First-principles data

1. rhombohedral IGZO (#160), N_O defect, ordered model, neutral defect with 1 unpaired electron, O site with 3 Ga and 1 Zn nearest neighbors, defect density 1e20 cm⁻³, orientational average: PBEsol (partly with r²SCAN force constants) + T-matrix and Boltzmann transport (remark: the same calculation in r2SCAN missed its lab check; leaves out scattering by the defect's spin or reorientation; the real, disordered material conducts heat much less well) 300 K lattice thermal conductivity with phonon MFPs boundary-limited to 20 nm 5.34 W/m·K, 300 K lattice thermal conductivity with phonon MFPs boundary-limited to 100 nm 9.49 W/m·K, 300 K lattice thermal conductivity with phonon MFPs boundary-limited to 1000 nm 16.0 W/m·K
2. hydrogenated amorphous silicon carbonitride (SiCN:H) with 21% H (modelled as Si46N32C26H28), reaction Si-C + NH3 → Si-NH2 + H-C of one molecule with one Si-C bond, lowest found in a search over such bonds: r²SCAN on r²SCAN+rVV10 geometries (remark: barely checked against measurements; the glass is a bond-switching model; this glass's gap and easiest reactions may be those of defects; probably about 0.2 eV too low, to judge by coupled cluster on molecules) reaction barrier measured from the free molecule and the empty glass 0.55 eV
3. reaction Ti(NH2)(Cp)* + H* → Ti(NH2)* + CpH* on N/Ti-terminated TiN(100): harmonic transition-state theory on r²SCAN+rVV10//rev-vdW-DF2 (remark: the same calculation in rev-vdW-DF2 missed its lab check on barriers; a lower minimum lies just before the saddle; only an estimate, as no saddle converged) 200 °C forward rate constant per site at unit coverages, log10(k/s⁻¹) -14.8, 300 °C forward rate constant per site at unit coverages, log10(k/s⁻¹) -9.9, 400 °C forward rate constant per site at unit coverages, log10(k/s⁻¹) -6.4
4. Si(100) (2×1) reconstructed surface with every dimer atom capped by one Cl, full inhibitor layer of aniline (bound by aniline + Cl* → C6H6N* + HCl), surface cell area 1.18 nm², 3.4 molecules nm⁻²: r²SCAN+rVV10 (remark: this method missed its lab check on layers' densities and losses; this layer may not form) mean ΔEr per molecule 0.17 eV, re-adsorption reaction energy of the least strongly bound molecule -0.01 eV
5. C (Fd-3m), interstitial Zn, neutral, 1e20 defects/cm³, 300 K, relaxation-time approximation: r²SCAN + T-matrix and Boltzmann transport (remark: this method missed its lab check) phonon frequency at 50% thermal conductivity accumulation 4.7 THz, MFP below which phonons contribute 50% of the lattice thermal conductivity 840 nm
6. bare Co(0001), Cl atom (in Cl2MoO; bonded to Mo, and to Co of the surface) of the adsorbed product of the step MoO2Cl2 → MoOCl2* + O*, coverage 1.19 per nm²: RPBE ΔSCF on r²SCAN+rVV10 geometries (remark: not checked against measurements; the product may have lower forms) ΔEB(Cl 2p3/2) relative to Mo-bonded Cl in MoO2Cl2 gas with the surface's pre-adsorption work function added -2.87 eV
7. a free-standing (101) film of 5 cation layers cut from tetragonal (P42/nmc) HfO2, indexed on a 3.6 × 3.6 × 5.2 Å cell, with 4 H2O taken up on each face per 45 Å² cell: LDA on r²SCAN+rVV10 geometries (remark: not checked against measurements; it may have no barrier to the lower form; only metastable) relative energy (references: bulk monoclinic P21/c and free H2O, 0 K) -101.7 meV per cation
8. a-InGaZnO (In:Ga:Zn = 5:1:6), In atom (bonded to 5 O; 2.57 Å from the defect) at an O vacancy holding two H (charge +2; as one H on metal and a hydroxyl; the missing O was bonded to 3 In; nearest metals In at 2.0 Å, In at 2.3 Å, In at 2.6 Å, In at 2.9 Å and In at 3.3 Å): HSE06 on r²SCAN geometries (remark: such values missed their lab check, which had only other elements; a learned potential made the glass) ¹¹⁵In C_Q -208 MHz
9. orthorhombic NbOsTe4 (#31), a is the shortest and c the longest lattice vector: r²SCAN (remark: without dispersion, so weakly bound layers or chains may lie too far apart) a-axis lattice constant 3.788 Å, lattice constant b 12.538 Å, cell length c 13.769 Å
10. a-InGaZnO (In:Ga:Zn = 2:2:1), Zn atom (bonded to 5 O; 3.37 Å from the defect) at interstitial H (charge -1; as H on metal; nearest metals In at 1.9 Å, In at 2.0 Å, Ga at 2.8 Å, Ga at 3.0 Å and In at 3.3 Å): HSE06 on r²SCAN geometries (remark: such values missed their lab check; a learned potential made the glass; usually not the lowest form at this charge) ⁶⁷Zn quadrupole coupling constant (C_Q) 19.0 MHz
11. (0001) surface of β-Si3N4 terminated by NH2 (6.0 nm⁻²) and NH (6.0 nm⁻²), etch step (*N)2(*NH)SiF + HF(g) → (*N)2SiF2···*NH2 (HF adding across the Si-N back bond (to *NH); biaxially strained by -2%), computational cell spanning 1.44 nm² in the surface plane: r²SCAN+rVV10 (remark: charges from the smooth valence density) Bader charge of the reacting Si atom at the transition state 3.14 e, Bader charge of the reacting N atom at the transition state -1.89 e, Bader charge of the reacting F atom at the transition state -0.83 e, Bader charge of the reacting H atom at the transition state 0.56 e
12. gaseous Ti(MeCp)F3⁺, doublet, cation of: trifluoro(methylcyclopentadienyl)titanium: ωB97X-D3(BJ) shortest center-to-ligand Ti-C distance 2.441 Å, longest Ti–C distance from the central atom to a ligand 2.490 Å, shortest center-to-ligand Ti-F distance 1.729 Å, longest Ti–F distance from the central atom to a ligand 1.734 Å, min ∠F-Ti-F 105 °, largest fluorine–titanium–fluorine bond angle 110 °
13. w-aluminium nitride, B_i defect, direction-averaged, q = +1, n_def = 1e20 cm⁻³, carrier-phonon scattering not included: r²SCAN + T-matrix and Boltzmann transport (remark: this method missed its lab check on dopants that give free carriers; the defect's scattering is probably a little low) lattice thermal conductivity at 300 K with defect scattering from force-constant changes only (defect mass neglected) 174 W/m·K
14. heavily Be-doped GaN (P6₃mc) at a doping level of 9.2×10²⁰ cm⁻³ (2.08% of Ga replaced), periodic neutral impurities, r2SCAN lattice of the undoped host, spin-orbit coupling neglected: LAK on r²SCAN geometries (remark: the same calculation in HSE06 missed its lab check) theoretical hole-induced band gap change in the pristine host (jellium model, equal carrier density) 0.020 eV, absorption-edge blueshift for the pristine host with as many holes and a uniform compensating background 0.247 eV, hole optical effective mass (undoped host, same hole concentration, jellium background) 1.47 m0, unscreened plasma frequency ħω_p (undoped host, same hole density, compensating jellium) 0.925 eV
15. EtSH adsorbed on GaN(0001), with OH on three in four of the top Ga atoms and H2O on the rest, intact molecule, surface coverage 0.95 nm^-2: r²SCAN+rVV10 (remark: not checked against measurements; the slab has an unscreened polarization field; the surface is metastable, as it has a lower form) E_ads (negative for stable adsorption) -0.53 eV
16. gaseous Ir(OH), name: hydroxoiridium: CCSD(T)//ωB97X-D3(BJ) (remark: not checked against measurements; not a one-electron transition, so may not be a spectrum's first strong band) vertical ionization energy 8.78 eV, EA_vert 1.35 eV
17. substitutional O on the Ti site 4.2 Å below the Si-terminated C49-TiSi2(021) surface, axes a < c < b, O relaxes off the site: rev-vdW-DF2 (remark: the real surface would probably be partly covered by its own adatoms) O height above the topmost atoms of the clean surface -2.83 Å, shift of O from its lattice site 1.72 Å, nearest-neighbor O–Si distance 1.80 Å, nearest-neighbor O–Ti distance 2.13 Å, QTAIM charge of O -1.65 e, max. host atom displacement 0.26 Å
18. wurtzite Al0.75Sc0.25N with 8.33% B on the cation sublattice, (0001)-oriented film at +3% biaxial strain, single Al32Sc12B4N48 special quasirandom structure, monodomain: r²SCAN (remark: the same calculation in r2SCAN+rVV10 missed its lab check) clamped-film piezoelectric coefficient d33,f along the film normal 16.95 pm/V
19. (32-52) twin GB in MoP (WC prototype): LAK + Landauer transport (remark: the same calculation in r2SCAN missed its lab check on pure metals' clean boundaries) specific resistance 3.34 fΩ m², R̄ 67.4 %, areal Landauer conductance 0.2016 ×10¹⁵ S/m²
20. Al substituting for Cu at the (211) twin boundary in θ-CuAl2, 1.36 solute atoms/nm²: LAK + Landauer transport (remark: the same calculation in r2SCAN missed its lab check on pure metals' clean boundaries; may include another fault beside the boundary; may not be converged) solute contribution to the specific grain boundary resistance 0.022 fΩ m², specific resistance 0.969 fΩ m², R̄ 47.5 %, areal Landauer conductance 0.4898 ×10¹⁵ S/m²
21. gas-phase dissociation Ge(OEt)⁻ → Ge⁻ + OEt: ωB97M-V//ωB97X-D3(BJ) (remark: not checked against measurements; a structure keeps a stray imaginary mode) dissociation energy at 0 K 3.06 eV
22. free-standing rock-salt (Fm-3m) MgO(100) slab with 8 cation layers, 2×2 slab, coverage of 4 H2O per 35 Å² on each face: r²SCAN+rVV10 (remark: not checked against measurements; sensitive to the arrangement of H; the k-mesh can miss a band edge) electron affinity measured from the bulk EC to the mean of the two surface vacuum levels -0.77 eV
23. N2H4(ad) → 2 NH2(ad) on Rh(111) (NH precoverage: 4.0 nm⁻²), 1.01 nm² of surface per periodic cell: optB88-vdW//rev-vdW-DF2 (remark: not checked against measurements) ΔEr (each adsorbed species calculated separately) -1.14 eV
24. amorphous SiO2 with a surface OH density of 4.1 nm⁻², surface O atom (bonded to Si, and to Si of the adsorbate; 0.4 Å below the adsorbate-free surface's top heavy atom) beside the adsorbed product of the step O-H* + SiMe3(NC4H8) → O-SiMe2(NC4H8)* + CH4, 0.69 nm⁻² coverage: PBEsol ΔSCF on r²SCAN+rVV10 geometries (remark: its lab check passed, but had no case like this; one small patch, and a learned potential made the glass; the surface is metastable, as it has a lower form; the product may have lower forms) EB(O 1s) (adsorbate-free surface E_vac = 0, calibrated to one experimental line) 537.81 eV, oxygen 1s core-electron binding energy shift (ΔCEBE) from the same level in the substrate -0.35 eV